Calculated properties

tetragonal Ca$_{3}$H$_{2}$I$_{4}$ (100) (space group I4/mmm), 13.4 Å film | DFT-r2SCAN | surface energy per unit area: 0.2 J m⁻²
wurtzite MgTe (space group P63mc), (10-10) surface, 8.0 Å film | DFT (LDA) (remark: doubtful: it includes the strain energy of another functional's geometry) | surface energy per unit area: 0.4 J m⁻²
orthorhombic ordered Ta$_{0.5}$Nb$_{0.5}$As$_{0.5}$P$_{0.5}$ (100) (space group Imm2), 10.1 Å film | RPBE (remark: doubtful: it includes the strain energy of another functional's geometry) | surface energy per unit area: 2.2 J m⁻²
rhombohedral ordered Ga$_{0.75}$Al$_{0.25}$P$_{0.75}$As$_{0.25}$ (11$\bar{2}$0) (space group R3m), 5.8 Å film | DFT-PBEsol | surface energy per unit area: 0.9 J m⁻²
trigonal Zn$_{2}$MgO$_{3}$ (11$\bar{2}$0) (space group P3m1), 4.8 Å film | rigid-ion Morse (force field) | surface energy per unit area: 1.3 J m⁻²
MnFeNi2 (space group Pmmm), (110) surface, 4.2 Å film | optB88-vdW (remark: doubtful: it includes the strain energy of another functional's geometry) | surface energy per unit area: 2.3 J m⁻²
rhombohedral VTiC$_{2}$ (10$\bar{1}$0) (space group R$\bar{3}$m), 5.2 Å film | PET-OMat-S (machine-learned potential) | surface energy per unit area: 3.4 J m⁻²
zinc-blende MgSe (space group F-43m), (110) surface, 4.2 Å film | DFT-PBE (remark: doubtful: it includes the strain energy of another functional's geometry) | surface energy per unit area: 0.4 J m⁻²
hcp Cu (space group P63/mmc), (0001) surface, 6.2 Å film | DFT-PBE (remark: doubtful: it includes the strain energy of another functional's geometry) | surface energy per unit area: 1.3 J m⁻²; vs observed: Cu (Fm-3m): mean surface energy = 1.65 J/m² (solid-vapour)
marcasite-type ruthenium diantimonide (010), 13.3 Å film | PET-MAD-S 1.6 (machine-learned potential) | surface energy per unit area: 1.3 J m⁻²
Ru (space group Fm-3m), (111) surface, 6.6 Å film | EAM (force field) | surface energy per unit area: 2.7 J m⁻²
ZnGeN2 (space group R3m), (11-20) surface, 4.8 Å film | PBE+D3 (remark: doubtful: it includes the strain energy of another functional's geometry) | surface energy per unit area: 1.7 J m⁻²
CoPdNi (space group P3m1), (11-20) surface, 6.6 Å film | DFT-r2SCAN (remark: doubtful: it includes the strain energy of another functional's geometry) | surface energy per unit area: 1.8 J m⁻²
InP (indium monophosphide), (110)-oriented surface, 16.6 Å film | DFT (LDA) (remark: doubtful: it includes the strain energy of another functional's geometry) | surface energy per unit area: 0.8 J m⁻²; vs observed: surface energy = 0.86 J/m² ((110) face, fracture surface energy)
t-tellurium (0001), 11.9 Å film | r2SCAN+rVV10 (remark: doubtful: it includes the strain energy of another functional's geometry) | surface energy per unit area: 0.4 J m⁻²
rock-salt sodium hydride (110), 10.2 Å film | DFT-PBEsol (remark: doubtful: it includes the strain energy of another functional's geometry) | surface energy per unit area: 0.5 J m⁻²
cubic PdSe$_{2}$ (palladium diselenide) (space group Pa$\bar{3}$), (001)-oriented surface, 12.5 Å film | DFT-PBE | surface energy per unit area: 0.2 J m⁻²
MnFeTe2 (space group P-3m1), (11-20) surface, 6.1 Å film | DFT-PBEsol | surface energy per unit area: 0.9 J m⁻²
rhombohedral ordered Cd$_{0.5}$Zn$_{0.5}$Se (11$\bar{2}$0) (space group R3m), 8.1 Å film | DFT (LDA) | surface energy per unit area: 0.4 J m⁻²
orthorhombic NbTiGe$_{4}$ (110) (space group F222), 4.3 Å film | DFT-r2SCAN | surface energy per unit area: 1.1 J m⁻²
orthorhombic NiGe (space group Pnma), (100) surface, 5.4 Å film | PET-OMat-S (machine-learned potential) | surface energy per unit area: 1.5 J m⁻²
Hg2ZnTe3 (space group Imm2), (010) surface, 20.6 Å film | Stillinger-Weber (force field) | surface energy per unit area: 0.4 J m⁻²
hcp iridium (10$\bar{1}$0), 11.9 Å film | MEAM (force field) | surface energy per unit area: 2.9 J m⁻²
trigonal ordered Ga$_{0.5}$Al$_{0.5}$N (11$\bar{2}$0) (space group P3m1), 9.5 Å film | PBEsol+D3(BJ) (remark: doubtful: it includes the strain energy of another functional's geometry) | surface energy per unit area: 2.5 J m⁻²